* HfVSe4 [No. 10]: HSE06+D3(BJ) lowest zone-centre optic mode frequency (negative when imaginary) 93.34 1/cm
* Cd3Mg2SeTe4 [No. 119], at 1 GPa: DFT (r2SCAN) lowest zone-centre optic mode frequency (negative when imaginary) 29.82 1/cm, direction-averaged optical dielectric constant 6.266, n_∞ (orientational average) 2.503